* C4 Cr3 Nb1 (space group #12), spin-unpolarized: rev-vdW-DF2 electronic density of states near the Fermi level (within about 0.4 eV) 0.910 states/eV per atom
* Cr1 Ge2 Mo1 S2 (space group #10): GGA-PBEsol electronic density of states near the Fermi level (within about 0.4 eV) 0.609 states/eV per atom, largest local spin magnetic moment μ_spin 1.319 μ_B
* HfZrNb2Si8 (space group Imm2): GGA-PBE electronic density of states near the Fermi level (within about 0.4 eV) 0.406 states/eV per atom
* C1 Fe3 Ga1 (space group #221), magnetic ordering: ferromagnetic: GGA-PBE electronic density of states near the Fermi level (within about 0.4 eV) 0.917 states/eV per atom, near-E_F spin polarization -38.95 %, largest local spin magnetic moment μ_spin 1.043 μ_B
* Hf2 N7 Ti5 (space group #71), under biaxial strain of -3.6% in the (001) plane, other dimensions fixed: GGA-PBEsol electronic density of states near the Fermi level (within about 0.4 eV) 0.351 states/eV per atom, E_strain 62.48 meV atom⁻¹, ⟨σ_∥⟩ (tension positive) -30.11 GPa
* Cd1 Cu1 O3 Sn1 (space group #25): revTPSS electronic density of states near the Fermi level (within about 0.4 eV) 0.194 states/eV per atom
* C2 Ti1 V1 (space group #74): GGA-PBEsol electronic density of states near the Fermi level (within about 0.4 eV) 0.421 states/eV per atom
* K2CoSe2 (space group Ibam), no spin: GGA-PBEsol electronic density of states near the Fermi level (within about 0.4 eV) 1.030 states/eV per atom, total energy with respect to the ferromagnetically initialised solution 243.6 meV per Co atom
* Sb2 Te1 (space group #64), under 6 GPa: r²SCAN electronic density of states near the Fermi level (within about 0.4 eV) 0.398 states/eV per atom
* NbRu2IrO8 (space group Cmm2): GGA-PBE electronic density of states near the Fermi level (within about 0.4 eV) 0.470 states/eV per atom
* Eu1 Sn3 (space group #123): optB88-vdW+U electronic density of states near the Fermi level (within about 0.4 eV) 0.411 states/eV per atom, largest local spin magnetic moment μ_spin 6.717 μ_B
* InAg3O2 (space group Cmme): DFT-LDA electronic density of states near the Fermi level (within about 0.4 eV) 0.160 states/eV per atom
* Ca2Ni6P5 (space group I4/mmm), at 6 GPa: r²SCAN electronic density of states near the Fermi level (within about 0.4 eV) 0.511 states/eV per atom
* C3 N4 Ti7 (space group #160), ε_biax = +1.5% in the (11-20) plane: GGA-PBEsol electronic density of states near the Fermi level (within about 0.4 eV) 0.321 states/eV per atom, E_strain 7.828 meV atom⁻¹, ⟨σ_∥⟩ (tension positive) 8.659 GPa
* Hf11 Mg1 Si8 (space group #83): optB88-vdW electronic density of states near the Fermi level (within about 0.4 eV) 0.557 states/eV per atom
* O4 Ta1 V1 (space group #109), constrained to the TaNbO4 lattice: GGA-PBEsol electronic density of states near the Fermi level (within about 0.4 eV) 0.379 states/eV per atom, near-E_F spin polarization 88.96 %, largest local spin magnetic moment μ_spin 1.726 μ_B